Calculated properties

compound  system  functional  remark  log10 uptake rate on Mo(110) minus log10 uptake rate on TiO2 at 250 °C  log10 uptake rate on Mo(110) minus log10 uptake rate on TiO2 at 400 °C  log10 uptake rate on Mo(110) minus log10 uptake rate on TiO2 at 550 °C
bare Mo(110) versus amorphous TiO2 with 4.1 OH per nm²  initial uptake of MoO2Cl2 with no inhibitor, precursor at 10 Pa  transition-state theory on rev-vdW-DF2//r²SCAN+rVV10 (no better than guessing on published processes)  this method missed its lab check on sticking probabilities; first steps on ideal surfaces, not a film's selectivity; one patch of a glass that a learned potential made; this approach missed its lab check on selectivity; uptake on Mo(110) may be too high; uptake on TiO2 may be too high  0.0  0.4  1.1